Simulation summary

We ran HISS+SOC on SnCdSe2 in P63mc, #186 (keeping the SnZnSe2 lattice) and found that its calculated direct band gap is 1.976 eV.
When SbNO in Cc, #9 is calculated with r2SCAN+rVV10, the calculated direct band gap is 2.086 eV.
When Ga3AlP2Sb2 in Cmm2, #35 (+1.5% uniaxial strain parallel to [001]) is calculated with HSE06 hybrid DFT, the calculated direct band gap is 0.928 eV, the total energy per atom referenced to zero strain is 1.416 meV/atom and the uniaxial tensile stress (negative in compression) is 1.252 GPa.
We ran HSE06 hybrid DFT on layered LiNbO2 ([11-20] axis strained by -3%, remaining dimensions unchanged) and found that its calculated direct band gap is 2.284 eV.
When SrCa2N2 in P-3m1, #164 is calculated with AM05, the calculated direct band gap is 1.812 eV.
When Y2Se2Te in Immm, #71 is calculated with GAM, the calculated direct band gap is 1.849 eV.
We ran r2SCAN+SOC on Cu2CdSnS2Te2 in Fmm2, #42 (under 0.5 GPa) (remark: doubtful: the gap is so narrow that the bands may be crossed or inverted) and found that its calculated direct band gap is 0.031 eV.
We ran AM05 on NaLi2BiI6 in R3 and found that its calculated direct band gap is 2.751 eV.
When NbIrPb in F-43m is calculated with optB88-vdW, the calculated direct band gap is 1.028 eV.
When Cd2Zn3S2Se3 in Imm2, #44 is calculated with RS-DDH, the calculated direct band gap is 2.098 eV.
We ran GGA-PBEsol on Y2O2Se in P-3m1 (-3% uniaxial strain along [11-20]) and found that its calculated direct band gap is 2.201 eV.
We ran r2SCAN+SOC on Be2CdZn2Te5 in R3m, #160 and found that its calculated direct band gap is 1.676 eV.
When InGaPAs in Pmm2 (-2.4% uniaxial strain along [001]) is calculated with GLLB-SC, the calculated direct band gap is 0.936 eV.
When CaIn2O4 in Cmcm is calculated with evGW0@PBEsol, the calculated direct band gap is 3.227 eV. In the lab, CaIn2O4 (Pnma) shows a band gap of 3.2 eV (powder, approximate, RuO2-loaded photocatalyst).
When GeSi5N8 in F-43m, #216 (-0.8% uniaxial strain parallel to [111]) is calculated with DFT-LDA, the calculated direct band gap is 3.349 eV.
We ran SCAN+rVV10 on α-Bi2O3 in P21/c (at 5 GPa) and found that its calculated direct band gap is 2.646 eV. In the lab, Bi2O3 (β, tetragonal, P-421c) at ambient pressure shows a band gap of 2.58 eV.